Cs2NaInCl6 (Fm-3m); PBEsol+U+D3(BJ); Hill-averaged Poisson ratio 0.264; polycrystalline longitudinal elastic wave velocity v_l 3.479 km s⁻¹; polycrystalline transverse sound velocity 1.970 km s⁻¹; Debye characteristic temperature from elastic data 216.0 K
C15 ZrW2; r²SCAN; Hill-averaged Poisson ratio 0.317; polycrystalline longitudinal elastic wave velocity v_l 5.049 km s⁻¹; polycrystalline transverse sound velocity 2.615 km s⁻¹; Debye characteristic temperature from elastic data 329.2 K
trilithium niobate (I-43m, #217); GGA-PBEsol; Hill-averaged Poisson ratio 0.244; polycrystalline longitudinal elastic wave velocity v_l 6.763 km s⁻¹; polycrystalline transverse sound velocity 3.934 km s⁻¹; Debye characteristic temperature from elastic data 620.3 K
zinc-blende copper monobromide; LDA+U; Hill-averaged Poisson ratio 0.397; polycrystalline longitudinal elastic wave velocity v_l 3.657 km s⁻¹; polycrystalline transverse sound velocity 1.514 km s⁻¹; Debye characteristic temperature from elastic data 183.1 K [observed: longitudinal speed of sound 3.33 km/s (single crystal, low temperature, resonant Brillouin scattering), Debye temperature 207 K (300 K)]